Simulation summary

Crystal & System & Method & Remark & Result \\
\hline
TaCl₅/α-cristobalite SiO₂(101), surface groups: 2.4 OSiMe3 nm⁻² + 2.4 OH nm⁻² & 0.61 intact molecules per nm² & r2SCAN+rVV10 & distant slab atoms move, so it may depend on the cell's size; one of several forms of this termination & deformation energy of the surface 0.70 eV; adsorbate deformation energy 0.38 eV; ΔE_int of the deformed adsorbate and slab -1.98 eV; nonlocal dispersion contribution to the adsorption energy -0.78 eV; ΔZPE of adsorption 0.03 eV; ω_max of the adsorbate (harmonic) 399 cm-1 \\
butanal adsorbed on Si(100)-(2×1), with one OH and one H on each dimer, and every OH on the same side of the row & 0.85 intact molecules per nm² & r2SCAN+rVV10 & at best metastable, as a reacted form is lower in r2SCAN+rVV10 & deformation energy of the surface 0.08 eV; adsorbate deformation energy 0.03 eV; ΔE_int of the deformed adsorbate and slab -0.78 eV; nonlocal dispersion contribution to the adsorption energy -0.25 eV \\
O₂(ads) on a-HfO₂, OH site density 6.7 /nm² & 0.84 intact molecules per nm² & r2SCAN+rVV10 & one small patch, and a learned potential made the glass & deformation energy of the surface 0.00 eV; adsorbate deformation energy 0.00 eV; ΔE_int of the deformed adsorbate and slab -0.28 eV; nonlocal dispersion contribution to the adsorption energy -0.16 eV; ΔZPE of adsorption 0.02 eV; ω_max of the adsorbate (harmonic) 1607 cm-1 \\
HfBr₄ adsorbate on a hydroxylated α-Al₂O₃(0001) surface with a bridging OH coverage of 15.3 per nm² & 0.73 intact molecules per nm² & r2SCAN+rVV10 & - & deformation energy of the surface 1.88 eV; adsorbate deformation energy 3.64 eV; ΔE_int of the deformed adsorbate and slab -8.25 eV; nonlocal dispersion contribution to the adsorption energy -0.69 eV; ΔZPE of adsorption 0.02 eV; ω_max of the adsorbate (harmonic) 204 cm-1 \\